Calculated properties

With PBEsol, we obtain for SnCsI2Br (No. 47) (initialized in the P21/m phase) a total-energy difference E − E_Pmmm of -0.010 meV atom⁻¹.